Calculated properties

[transition-state theory on rev-vdW-DF2//r2SCAN+rVV10] (2×1)-O/W(110) with 1/2 ML of O at 3-fold sites, HfCl4 adsorbed on a full inhibitor layer of (dimethylamino)trimethylsilane (bound by SiMe3(NMe2) → SiC3H9* + C2H6N*; 1.2 per nm²), slab cell with a surface area of 1.70 nm² (remark: not checked against measurements; with estimated vibrations): Arrhenius activation energy of molecular desorption (250 °C) = 1.28 eV, log10 of the rate constant of molecular desorption in s⁻¹ (150 °C) = 1.9, log10 of the rate constant of molecular desorption in s⁻¹ (250 °C) = 4.9, log10 of the rate constant of molecular desorption in s⁻¹ (350 °C) = 6.8
[transition-state theory on rev-vdW-DF2//r2SCAN+rVV10] bare TiN(100), reaction [C4H10N]* + MoCl5 → Cl* + [C4H10N]MoCl4* at a full inhibitor layer of butylamine (bound by BuNH2 → C4H10N* + ½ H2; 5.6 per nm²), less one molecule per cell,, 1.78 nm² cell, gas at 10 Pa (remark: not checked against measurements; from a constrained structure, not a true saddle; no saddle was found; with estimated vibrations): log10 of the forward rate per site in s⁻¹, ignoring the reverse reaction (400 °C) = 4.1
[transition-state theory on HSE06-D3(BJ)//r2SCAN+rVV10] amorphous WO3 with 4.1 OH per nm² (a model of tungsten's native oxide), reaction Ru(EtCp)(dmpd) → C14H19Ru* + H* (by C-H scission; Ru(EtCp)(dmpd) = (2,4-dimethylpentadienyl)(ethylcyclopentadienyl)ruthenium), 1.46 nm² cell, gas at 10 Pa (remark: r2SCAN+rVV10 missed its lab check on sticking probabilities; a by-product's leaving isn't counted; an upper limit; from a constrained structure, not a true saddle; its electronic state is in doubt; one patch of a glass that a learned potential made; the product can fall back, so it assumes a further step that takes 1 s; with estimated vibrations): log10 of the net rate per site in s⁻¹, ignoring competing reactions (150 °C) = -19.0, log10 of the net rate per site in s⁻¹, ignoring competing reactions (250 °C) = -15.7, log10 of the net rate per site in s⁻¹, ignoring competing reactions (350 °C) = -13.8, log10 of the net rate per site in s⁻¹, ignoring competing reactions (450 °C) = -13.8
[HSE06-D3(BJ)//r2SCAN+rVV10] amorphous SiO2 with 4.1 OH/nm², reaction O-H* + RuCpEt(CO)2 → O-RuEt(CO)2* + CpH (RuCpEt(CO)2 = dicarbonyl(cyclopentadienyl)(ethyl)ruthenium) at a full inhibitor layer of bis(dimethylamino)dimethylsilane (bound by SiMe2(NMe2)2 + H* → SiC4H12N* + C2H7N; 2.1 per nm²), less one molecule per cell,, slab cell with a surface area of 1.45 nm² (remark: not checked against measurements; one patch of a glass that a learned potential made; the reference layer relaxed to a lower form; the slab has a lower form): transition-state energy (relative to the separated reactants) = 1.49 eV, activation barrier (from the adsorbed state) = 2.33 eV, shift of the transition-state energy by the inhibitor (inhibited less uninhibited surface, each at its best site) = 1.02 eV, reaction energy (from the separated reactants to the adsorbed products) = 0.99 eV, reaction energy (from the separated reactants to the separated products) = 0.70 eV